DFT results

Li2CuGaP2 (space group I-42d) / r2SCAN+rVV10 / average volume per atom 14.7 A^3/atom